{"formula": "AsSbSeY3", "sg": "C2", "xc": "optB88-vdW", "average DOS within approximately ±0.4 eV of the Fermi level [states/eV per atom]": 0.316}
{"formula": "AuTa", "sg": "P4/nmm", "case": "-1.2% uniaxial strain along [100]", "xc": "EAM (force field)", "lowest optical phonon frequency at Γ (imaginary shown as negative) [cm^-1]": 44.20}
{"formula": "HgTl2PbBr4", "sg": "C2/m", "case": "-1.5% biaxial strain in the (010) plane", "xc": "SCAN0", "calculated direct band gap [eV]": 3.767}
{"formula": "Se2Si", "sg": "I-42d", "expt.": "Se2Si (phase not stated): band gap = 2.4 eV", "xc": "HSE12", "calculated Eg [eV]": 3.7}